Simulation summary

| crystal | space group | system | method | remark | result |
|---|---|---|---|---|---|
| CoCuIn | Cmcm, No. 63 | Ga(In), 1 of 8 replaced | HSE | doubtful: the run may have ended in a false, metastable or unconverged electronic or spin state | D(E) averaged from about 0.4 eV below to about 0.4 eV above EF 0.304 states/eV per atom; electron spin polarization in an energy window around EF -4.99 %; net spin magnetisation per cell 0.465 Bohr magnetons; maximum atom-resolved spin moment 2.120 Bohr magnetons |
| Sc2VRh5B2 | P4/mbm, No. 127 | neutral vanadium on the rhodium site (14-fold site), supercell of 40 atoms | GGA-PBEsol | - | D(E) averaged from about 0.4 eV below to about 0.4 eV above EF 0.545 states/eV per atom; electron spin polarization in an energy window around EF 12.85 %; net spin magnetisation per cell 1.079 Bohr magnetons; maximum atom-resolved spin moment 0.536 Bohr magnetons |
| Mn5Si3-type Zr5Si3 | - | - | r²SCAN+SOC | - | D(E) averaged from about 0.4 eV below to about 0.4 eV above EF 0.483 states/eV per atom |
| La2ScZn3Ga4 | C222, No. 21 | Sn(Zn) (4-fold site), 1 of 9 replaced | r²SCAN+SOC | - | D(E) averaged from about 0.4 eV below to about 0.4 eV above EF 0.384 states/eV per atom |
| ScV2Ga4 | I4/mmm, No. 139 | Ga(Sc)[0], supercell of 28 atoms | HSE12 | - | D(E) averaged from about 0.4 eV below to about 0.4 eV above EF 0.332 states/eV per atom |
| SrAg3Se3 | R-3 | Bi substituting for Ag, 1 in 12 | rev-vdW-DF2 | - | D(E) averaged from about 0.4 eV below to about 0.4 eV above EF 0.447 states/eV per atom |
| MgNi6Ga8 | R-3, No. 148 | - | HSE | - | D(E) averaged from about 0.4 eV below to about 0.4 eV above EF 0.237 states/eV per atom |
| LaCoC2 | Amm2, No. 38 | Ni(Co), 1 of 8 replaced | MGGAC | - | D(E) averaged from about 0.4 eV below to about 0.4 eV above EF 0.339 states/eV per atom |
| PtB | R-3m, No. 166 | Ni(Pt), 1 of 14 replaced | GGA-PBEsol | doubtful | D(E) averaged from about 0.4 eV below to about 0.4 eV above EF 0.226 states/eV per atom |
| YbAg2Si2 | I4/mmm, No. 139 | Pb(Ag), 1 of 10 replaced | HSE | doubtful | D(E) averaged from about 0.4 eV below to about 0.4 eV above EF 0.225 states/eV per atom |
| Nb5Bi | C2/m, No. 12 | - | HSE | - | D(E) averaged from about 0.4 eV below to about 0.4 eV above EF 0.584 states/eV per atom |
| ScMnRh2 | Fm-3m, No. 225 | - | HSEsol | - | D(E) averaged from about 0.4 eV below to about 0.4 eV above EF 0.325 states/eV per atom; electron spin polarization in an energy window around EF -5.80 %; maximum atom-resolved spin moment 4.284 Bohr magnetons |